DFT results

niobium oxydichloride (NbOCl2) in C2, monoclinic, temperature: 300 / r2SCAN+D4 / lattice thermal conductivity along the most conductive direction at 300 K (dispersion-corrected r2SCAN) 13.3 W/(m·K) / lowest directional κ_L at 300 K (r2SCAN, phonon BTE) 0.63 W/(m·K) / lattice thermal conductivity anisotropy κ_max/κ_min at 300 K (dispersion-corrected r2SCAN) 21.1 / direction-averaged phonon thermal conductivity of the isotopically pure crystal at 300 K from the Boltzmann transport equation with r2SCAN 8.50 W/(m·K) / mode-averaged phonon linewidth normalized by frequency at 300 K in r2SCAN with van der Waals corrections 1.9 % / off-diagonal fraction κ_OD/κ_L at 300 K (BTE, r2SCAN) 2 %
NbSeCl in P-3m1, trigonal, temperature: 300 / r2SCAN+D4 / lattice thermal conductivity along the most conductive direction at 300 K (dispersion-corrected r2SCAN) 40.4 W/(m·K) / lowest directional κ_L at 300 K (r2SCAN, phonon BTE) 1.35 W/(m·K) / lattice thermal conductivity anisotropy κ_max/κ_min at 300 K (dispersion-corrected r2SCAN) 30.0 / direction-averaged phonon thermal conductivity of the isotopically pure crystal at 300 K from the Boltzmann transport equation with r2SCAN 28.84 W/(m·K) / mode-averaged phonon linewidth normalized by frequency at 300 K in r2SCAN with van der Waals corrections 0.4 % / off-diagonal fraction κ_OD/κ_L at 300 K (BTE, r2SCAN) 0.0 %